Simulation summary

- clean molybdenum (110) surface, reaction C4H7O* → C3H7* + CO* at a full inhibitor layer of butanoic acid (bound by nPrCOOH → C4H7O* + O* + ½ H2; 3.9 per nm²), surface cell area 1.54 nm²: RPBE//r2SCAN+rVV10 (remark: r2SCAN+rVV10 missed its lab check on layers' densities and losses; the products may lie far above their lowest places) reaction energy (to the adsorbed products) 1.54 eV
- decomposition of surface-bound CH3N(C)CH2 to surface-bound CH3N(C)CH and hydrogen adatom on Rh(111): r2SCAN+rVV10//rev-vdW-DF2 (remark: not checked against measurements; the slab's lower magnetic state isn't used) reaction energy (each species adsorbed separately) 0.16 eV
- the reaction Ru(CH2CHCH2)2(cod)* → Ru(CH2CHCH2)(cod)* + CH2CHCH2* on Ru(0001), cod: 1,5-cyclooctadiene: rev-vdW-DF2 (remark: this method puts whole depositions too far uphill) reaction energy (each species adsorbed separately) -2.39 eV
- the reaction Ni(Cp)* → Ni* + (Cp)* on Ni-terminated δ-Ni2Si(100) (axes b < a < c): r2SCAN+rVV10//rev-vdW-DF2 (remark: this method puts whole depositions too far uphill) reaction energy (each species adsorbed separately) 0.47 eV
- Ir(111) with 3.9×10¹⁴ F/cm² on its terrace, etch step *IrF + *F → IrF2(g) (the Ir is an adatom, and takes F from the terrace), 1.02 nm² supercell: RPBE//r2SCAN+rVV10 (remark: not checked against measurements; the open-shell product is less sure) reaction energy (to the separated products) 3.14 eV, desorption energy of the gaseous product (from its lowest adsorbed form found) 2.84 eV
- amorphous SiO2 with 4.1 OH/nm², reaction O-[C4H12NSi]* + Hf(NEtMe)4 → O-Hf(NEtMe)3* + [C4H12NSi]NEtMe (Hf(NEtMe)4 = tetrakis(ethylmethylamido)hafnium) at a full inhibitor layer of bis(dimethylamino)dimethylsilane (bound by SiMe2(NMe2)2 + H* → SiC4H12N* + C2H7N; 2.1 per nm²), surface cell area 1.45 nm²: rev-vdW-DF2//r2SCAN+rVV10 (remark: not checked against measurements; one patch of a glass that a learned potential made; the separated products may be too high; the slab has a lower form) reaction energy (from the separated reactants to the separated products) -0.14 eV